With DFT-PBEsol, we obtain for Ge1 Hf1 O4 (Cmmm, #65) a theoretical VBM–CBM gap of 1.29 eV.

Calculations on a neutral Ir vacancy in WIrO6 (P4/mmm) (32-atom cell, from the pure elements) with DFT-PBEsol (remark: doubtful: it includes the strain energy of another functional's geometry) yield a defect formation enthalpy ΔHf of 9.73 eV.

With PBE+D3(BJ), we obtain for a 2D sheet of S2 W1 (P63/mmc, #194) (2 layers) a cleavage energy of 0.58 J/m².

When SiO2 (P41212) is measured, a = 4.97, c = 6.92 Å (α cristobalite). Calculations on α-cristobalite SiO2 (P41212) with DFT-PBEsol (remark: doubtful) yield a unit-cell edge length c of 6.976 angstrom.

Calculations on the (10-10) facet of S1 Se2 Sn3 (P-3m1, #164) (7.2 Å film) with DFT-PBE yield a VBM depth below vacuum of 4.93 eV.

With DFT-PBE, we obtain for the (11-20) facet of ordered ZrCoP0.5Sb0.5 (R3m, #160) (4.2 Å film) (remark: doubtful: the gap is so narrow that the bands may be crossed or inverted) a theoretical VBM–CBM gap of 0.12 eV.

With rev-vdW-DF2, we obtain for Se substituting for S (site 2 of 4) in NbW2SnS8 (P-6m2) (1 in 24) a substitution energy of 0.55 eV.

With DFT-PBEsol, we obtain for B4 N3 P1 (P-43m, #215) (remark: doubtful: it includes the strain energy of another functional's geometry) a formation energy per atom of -0.66 eV atom⁻¹.